Computed values

Calculations on the point defect As_N in Na₅MoNO₄ [Cmcm, no. 63] (sublattice concentration 1/4) with DFT (r2SCAN) yield a lattice parameter a of 9.825 Å, a lattice constant b of 5.938 Å, a length of lattice vector c of 10.59 Å, a mean dopant–nearest-neighbour distance of 2.307 Å and a ΔV/V (per-atom volumes) of 2.964 %.

Calculations on a (100) film of Ag5Al3 (about 9 Å thick ({103} on the underlying tetragonal axes)) with DFT (PBEsol) yield a lattice parameter a of 2.958 Å, a lattice constant b of 9.433 Å, a mean nearest-neighbor separation of 2.672 Å and a vertical distance between the top and bottom atoms of 8.568 Å.